crystal  space group  case  method  remark  result
tetragonal Au1 Ga2 Rh1 Sr1  P4/nmm, #129  (110)-oriented surface, film 6.5 angstroms in thickness  r²SCAN+D3(BJ)-ATM  -  density of states N(E) averaged over approximately EF ± 0.2 eV 0.479 states/eV per atom
AlTiSiN  P63mc  (10-10) surface, 9.8 Å film  r2SCAN meta-GGA  doubtful: the cells may differ in a second way, such as a distortion that only some of them made, so their differences needn't come from the stated change  density of states N(E) averaged over approximately EF ± 0.2 eV 0.513 states/eV per atom
TaNb2W2Mo  -  (100) film, about 10 Å thick (on the ordered crystal's own axes), with Co for the outermost Mo  EV93  -  density of states N(E) averaged over approximately EF ± 0.2 eV 1.002 states/eV per atom; spin polarisation near the Fermi level -10.33 %; largest single-site spin moment (m_max) 1.374 Bohr magnetons
Ba1 Cu1 Se2  -  (001) thin film, thickness ≈ 9 Å, indices referred to the ordered cell, Te substituted for the outermost Se  HSE06 hybrid DFT  -  density of states N(E) averaged over approximately EF ± 0.2 eV 0.253 states/eV per atom